First-principles data

Formula  Functional  Remark  Result
single Pd adatom at a type-A step edge (square microfacet) of Ti(0001)  DFT-PBEsol  the same calculation in r2SCAN+rVV10 missed its lab check on barriers  terrace migration energy for hopping, upper terrace 0.234 eV; energy barrier for hops parallel to the step, at its lower edge 0.246 eV; step-descent barrier by hopping, from the upper step edge 1.240 eV; EES (hopping), descent saddle relative to terrace saddle 1.092 eV
Ag adatom at a close-packed Ir(100) step  DFT-PBEsol  the same calculation in r2SCAN+rVV10 missed its lab check on barriers  terrace migration energy for hopping, upper terrace 0.531 eV; energy barrier for hops parallel to the step, at its lower edge 0.365 eV; step-descent barrier by hopping, from the upper step edge 0.727 eV; EES (hopping), descent saddle relative to terrace saddle 0.173 eV
individual Pt adatom at the Hf(0001) B-step with triangular microfacets  r²SCAN+rVV10  this method missed its lab check on barriers; the slab's magnetism may be an artefact  terrace migration energy for hopping, upper terrace 0.297 eV; energy barrier for hops parallel to the step, at its lower edge 0.267 eV; step-descent barrier by hopping, from the upper step edge 1.551 eV; EES (hopping), descent saddle relative to terrace saddle 1.139 eV; downhill exchange barrier at the step, from the upper edge 0.751 eV; saddle-point energy for step descent by exchange relative to the terrace-diffusion saddle point 0.340 eV